Task: estimate the PBE0-D3(BJ)//ωB97X-D3(BJ) result for the protolytic elimination of CH4 from Al(CH3)2Cl + HCl to form Al(CH3)Cl2 in the gas phase.
Answer: ΔH of reaction at 298 K -155.4 kJ mol⁻¹

Task: estimate the PBE0-D3(BJ) result for the gas-phase reaction Ga(OMe)3 + NH3 → Ga(NH2)(OMe)2 + MeOH (remark: not checked against measurements).
Answer: enthalpy change of the reaction at 298 K 10.9 kJ mol⁻¹ and entropy of reaction at 298 K and 1 bar 18 J/(mol K)

Q: What does ωB97M-V//PBE0-D3(BJ) give for the gas-phase reaction Al(EtCp)(CH3)2 → Al(EtCp) + C2H6 (remark: not checked against measurements)?
A: The molar reaction enthalpy at 298 K is 51.3 kJ mol⁻¹.

Q: What does rev-vdW-DF2//PBE0-D3(BJ) give for the gas-phase reaction CH3CHCCCH2 → CH2CHCCCH2 + H?
A: The molar reaction enthalpy at 298 K is 325.0 kJ mol⁻¹.

Q: What does PBE0-D3(BJ) give for the gas-phase reaction Hhfac → hfac + H (Hhfac: hexafluoroacetylacetone (enol), hfac: hexafluoroacetylacetonate) (remark: not checked against measurements)?
A: The molar reaction enthalpy at 298 K is 411.4 kJ mol⁻¹ and the entropy of reaction at 298 K and 1 bar is 129 J/(mol K).

Task: estimate the r2SCAN-D4//PBE0-D3(BJ) result for the gas-phase reaction SnI4 + NH3 → SnI3(NH2) + HI (remark: not checked against measurements).
Answer: enthalpy change of the reaction at 298 K 99.5 kJ mol⁻¹

Task: estimate the ωB97M-V//ωB97X-D3(BJ) result for the abstraction MoO2I2(g) + H(g) → MoO2I(g) + HI(g) (remark: this method missed its lab check on transition metals' reaction enthalpies).
Answer: ΔH of reaction at 298 K -32.9 kJ mol⁻¹, reaction free energy ΔG at 100 °C and 1 bar -54.9 kJ mol⁻¹, reaction free energy ΔG at 200 °C and 1 bar -60.7 kJ mol⁻¹, reaction free energy ΔG at 300 °C and 1 bar -66.1 kJ mol⁻¹ and reaction free energy ΔG at 400 °C and 1 bar -71.3 kJ mol⁻¹

Task: estimate the r2SCAN+rVV10//PBE0-D3(BJ) result for the gas-phase reaction Al(EtCp)I2 → Al(CH3)I2 + cyclo[C(CH2)CHCHCHCH] (remark: not checked against measurements).
Answer: molar reaction enthalpy at 298 K 162.4 kJ mol⁻¹

Q: What does ωB97M-V//PBE0-D3(BJ) give for the gas-phase reaction N2O → N2 + O (remark: not checked against measurements)?
A: The molar reaction enthalpy at 298 K is 162.6 kJ mol⁻¹.

Task: estimate the r2SCAN-D4//PBE0-D3(BJ) result for the gas-phase reaction AlH2(iPr-amd) → AlH2(CH3CH(CH3)NC(CH3)NCHCH3) + CH3 (iPr-amd: N,N'-diisopropylacetamidinate) (remark: not checked against measurements; a structure keeps a stray imaginary mode).
Answer: molar reaction enthalpy at 298 K 282.2 kJ mol⁻¹

Q: What does r2SCAN-D4//ωB97X-D3(BJ) give for the gas-phase silylation reaction MoF6 + Si2H6 → Mo(SiH3)F5 + SiH3F (remark: not checked against measurements)?
A: The ΔH of reaction at 298 K is -9.0 kJ mol⁻¹.

Task: estimate the CCSD(T)//PBE0-D3(BJ) result for the gas-phase reaction MeCpH → MeCp + H (MeCpH: 1-methylcyclopentadiene).
Answer: molar reaction enthalpy at 298 K 340.1 kJ mol⁻¹

Task: estimate the optB88-vdW//PBE0-D3(BJ) result for the gas-phase reaction CH2CHCHCHCCH → CHCCHCHCCH + H2 (remark: not checked against measurements).
Answer: molar reaction enthalpy at 298 K 175.1 kJ mol⁻¹

Q: What does r2SCAN-D4//ωB97X-D3(BJ) give for the gas-phase formation of Zn(CH3)Cl and Al(CH3)2Cl from ZnCl2 and Al(CH3)3 via ligand exchange (remark: not checked against measurements)?
A: The ΔH of reaction at 298 K is -52.9 kJ mol⁻¹.

Task: estimate the CCSD(T)//ωB97X-D3(BJ) result for the formation of SiH3CH2 and H2O from SiH3CH3 and OH via gas-phase abstraction.
Answer: ΔH of reaction at 298 K -71.2 kJ mol⁻¹

Q: What does PW6B95-D3(BJ)//ωB97X-D3(BJ) give for the gas-phase abstraction Ni(tmeda)Cl2 + CH3 → Ni(tmeda)Cl + CH3Cl (tmeda: tetramethylethylenediamine) (remark: the same calculation in ωB97M-V missed its lab check on transition metals' reaction enthalpies)?
A: The ΔH of reaction at 298 K is -8.7 kJ mol⁻¹.